| formula | space group | functional | result |
|---|---|---|---|
| Mg4Ag5Ga2 | P2/m, no. 10 | r2SCAN | permittivity at 633 nm (ε1) -19; permittivity at 633 nm (ε2) 25 |
| CH5N3 | P212121, no. 19 | r²SCAN+rVV10 | mean electron effective mass 0.97 m_e |